DFT results

Compound; Space group; System; Method; Surface energy σ [J m⁻²]
Co3Pd; P6_3/mmc, No. 194; (30-31) slab; r2SCAN meta-GGA; 2.2